Calculations on a free-standing (001) slab of monoclinic (P21/c) HfO$_{2}$ with 6 cation layers (exchange of one O for 2 F on both faces, 2 per face per 26 Å² cell) with r²SCAN on r²SCAN+rVV10 geometries (remark: not checked against measurements) yield a γ$_{surf}$ (mean of both faces, relative to the crystal and free HF and H2O at 0 K) of -1.09 J/m2, a total energy referenced to the monoclinic (P21/c) bulk crystal and isolated HF and H$_{2}$O at T = 0 K of -299.6 meV per cation, a surface reaction energy for HF on the bare film, per O swapped for 2 F with H$_{2}$O eliminated (negative if downhill) of -2.353 eV and an absolute vacuum-level difference between the two surfaces of 0.00 eV.
Calculations on the 4-cation-layer unsupported (101) slab of anatase TiO$_{2}$ (space group I41/amd) (uncapped, biaxial strain: -2%) with HSE06 on r²SCAN+rVV10 geometries (remark: not checked against measurements) yield a γ$_{surf}$ (mean of both faces, relative to the equally strained crystal) of 0.57 J/m2 and an absolute vacuum-level difference between the two surfaces of 0.01 eV.
With one-shot HSE06 on r²SCAN+rVV10 orbitals and geometries, we obtain for a free-standing (100) film of 6 cation layers cut from monoclinic (P21/c) Hf0.5Zr0.5O2 (Hf and Zr in alternate planes, with 2 NH3 taken up on each face per 27 Å² cell) (remark: not checked against measurements) a γ$_{surf}$ (mean of both faces, relative to the crystal and free NH3 at 0 K) of 0.60 J/m2, a formation energy relative to monoclinic P21/c bulk and gas-phase NH$_{3}$ at 0 K of 171.9 meV per cation and an adsorption energy per NH$_{3}$ relative to the bare film (negative if favorable) of -0.955 eV.
With RPBE on rescaled PBEsol geometries, we obtain for the Ti(01$\bar{1}$6) surface [No. 194] (vicinal to (0001), no surface reconstruction) (remark: not checked against measurements) a γ$_{surf}$ of 1.91 J/m2. As measured, Ti (Im-3m) has a mean surface energy of 1.7 J/m² (high temperature, near melting point).
Calculations on a free-standing (100) film of 5 cation layers cut from non-polar orthorhombic (Pbcn) ZrO2 (indexed on a 5.0 × 5.6 × 5.2 Å cell, bare) with one-shot HSE06 on r²SCAN+rVV10 orbitals and geometries (remark: not checked against measurements; the Pbcn crystal isn't quite a minimum; it may have no barrier to the lower form; only metastable) yield a γ$_{surf}$ (mean of both faces) of 1.94 J/m2 and an energy difference E − E$_{m}$ (m: bulk monoclinic P21/c phase) of 814.2 meV per cation.
Calculations on a freestanding AlN thin film with (11$\bar{2}$0) orientation and 10 cation layers derived from the wurtzite structure (P63mc) (pristine surface) with r²SCAN+rVV10 (remark: not checked against measurements) yield a γ$_{surf}$ (mean of both faces) of 2.74 J/m2, an energy difference ΔE relative to the bulk P63mc wurtzite polymorph of 457.1 meV per cation and an absolute vacuum-level difference between the two surfaces of 0.00 eV.